{"compound": "InGaZnO4 (amorphous, low density, 5.53 g/cm³)", "system": "Zn atom (bonded to 4 O; 2.53 Å from the defect) at an O vacancy (charge +2; the missing O was bonded to 1 In, 2 Ga and 1 Zn; nearest metals In at 2.4 Å, Ga at 2.5 Å, Zn at 2.5 Å, Ga at 2.7 Å and Ga at 3.3 Å)", "method": "LAK on r2SCAN geometries", "remark": "such values missed their lab check; a learned potential made the glass", "⁶⁷Zn quadrupole coupling constant (C_Q) [MHz]": -33.9}